Computed values

Compound; Space group; System; Method; Remark; Electron affinity [eV]; lab value
Ga3NO3; P63/m, no. 176; (0001) surface plane, slab thickness = 4.7 Å; PBEsol; -; 4.68; -
rock salt tin(II) telluride; Fm-3m, no. 225; (001) surface plane, slab thickness = 19.2 Å; PBE; -; 3.73; SnTe (cubic, Fm-3m): electron affinity 4.5 eV (298 K)
PtPdSe2S2; -; sheet; r2SCAN; doubtful; 4.34; -
carbon (C); -; Ge_C center in a sheet, 1 of 32 replaced; r²SCAN+D3(BJ); -; 4.25; -
IGZO (InGaZnO4); R3m, no. 160; (11-20) surface plane, slab thickness = 5.0 Å; PBE; -; 4.68; -
Ge2STe; Cm, no. 8; (010) surface plane, slab thickness = 8.0 Å; HSE06@PBE; -; 3.79; -
silver sulphide (Ag2S); Cmcm, no. 63; (010) surface plane, slab thickness = 3.5 Å; r2SCAN; -; 3.35; Ag2S (P21/c): electron affinity 3.66 eV
zirconium dioxide (ZrO2); P42/nmc, no. 137; (100) surface plane, slab thickness = 5.4 Å; PBE; -; 2.17; ZrO2 (phase not stated): electron affinity 2.4 eV